the surface formed by adsorbing HF on bare InP(110) at an areal density of 0.7 nm⁻² (1.47 nm² slab cell) was studied in r²SCAN+rVV10 (remark: from a provisional projection), where its ⟨ICOHP⟩ of F–In bonds, added F bound to 1 In equals -5.11 eV and its mean fluorine–indium bond order (ICOBI) for added fluorine bound to 1 In equals 0.58.
Within r²SCAN+rVV10, initially clean bixbyite In2O3(111) after adsorption of 0.6 HF/nm² (1.78 nm² slab cell) (remark: from a provisional projection) is found to have a ⟨ICOHP⟩ of F–In bonds, added F bound to 2 In of -2.83 eV and a mean fluorine–indium bond order (ICOBI) for added fluorine bound to 2 In of 0.30.